Computed values

## Ni₂Cu₂Al (space group I4/mmm)
DFT-r2SCAN results
ρ: 7.97 g/cm3
E_coh per atom: 4.40 eV per atom
density of states at the Fermi level: 0.476 per eV per atom

## HgInBSe₄ (space group I4̄)
DFT-r2SCAN results
ρ: 5.89 g/cm3
decomposition energy ΔE_d (compound minus competing phases): 34 meV per atom
E_coh per atom: 3.11 eV per atom

## NaCa₂ReO₆ (space group R3̄)
DFT-r2SCAN results
ρ: 5.02 g/cm3
decomposition energy ΔE_d (compound minus competing phases): 44 meV per atom
E_coh per atom: 5.46 eV per atom

## NaSrBiF6 (space group P-3)
DFT-r2SCAN results
ρ: 5.86 g/cm3
decomposition energy ΔE_d (compound minus competing phases): -13 meV per atom
E_coh per atom: 4.43 eV per atom

## Sb₃AsO₆ (space group P2₁)
r2SCAN+rVV10 results
ρ: 5.33 g/cm3
decomposition energy ΔE_d (compound minus competing phases): 18 meV per atom
E_coh per atom: 4.26 eV per atom

## FeNi₃H (space group Pm3̄m)
DFT-r2SCAN results
ρ: 8.46 g/cm3
decomposition energy ΔE_d (compound minus competing phases): 46 meV per atom
E_coh per atom: 4.25 eV per atom
density of states at the Fermi level: 0.29 per eV per atom

## Th₂HgTe (space group Fm3̄m)
r2SCAN+rVV10 results
ρ: 11.73 g/cm3
decomposition energy ΔE_d (compound minus competing phases): 180 meV per atom
E_coh per atom: 4.60 eV per atom
density of states at the Fermi level: 1.07 per eV per atom

## Ta₂Se (space group P4/nmm)
r2SCAN+rVV10 results
ρ: 12.94 g/cm3
decomposition energy ΔE_d (compound minus competing phases): -4 meV per atom
E_coh per atom: 7.00 eV per atom
density of states at the Fermi level: 0.62 per eV per atom